{"compound": "RbScAs2O7", "space_group": "No. 14", "method": "DFT-r2SCAN", "net magnetic moment [μB per atom]": 0.0}
{"compound": "NaPt4In4", "space_group": "No. 166", "method": "DFT-r2SCAN", "net magnetic moment [μB per atom]": 0.0}
{"compound": "ZrNbGaC", "space_group": "No. 187", "method": "DFT-r2SCAN", "net magnetic moment [μB per atom]": 0.0}
{"compound": "TaOCl3", "space_group": "No. 136", "method": "DFT-r2SCAN", "net magnetic moment [μB per atom]": 0.0}
{"compound": "Y2RhIn", "space_group": "No. 123", "method": "DFT-r2SCAN", "net magnetic moment [μB per atom]": 0.0}
{"compound": "La2SiO4Se", "space_group": "No. 57", "method": "DFT-HSE06", "net magnetic moment [μB per atom]": 0.0}
{"compound": "LaRh2Sb2", "space_group": "No. 129", "method": "DFT-r2SCAN", "remark": "the magnetic order is undecided", "net magnetic moment [μB per atom]": 0.0}
{"compound": "kyawthuite (BiSbO4)", "method": "DFT-r2SCAN", "net magnetic moment [μB per atom]": 0.0}
{"compound": "La2CuGe6", "space_group": "Amm2", "method": "DFT-r2SCAN", "net magnetic moment [μB per atom]": 0.0}
{"compound": "NaVO2", "space_group": "No. 166", "method": "r2SCAN+U", "remark": "the magnetic order is undecided", "net magnetic moment [μB per atom]": 0.0}
{"compound": "Lu2In4O9", "space_group": "No. 165", "method": "DFT-r2SCAN", "net magnetic moment [μB per atom]": 0.0}
{"compound": "RbHgSb", "space_group": "No. 194", "method": "optB86b-vdW", "net magnetic moment [μB per atom]": 0.0}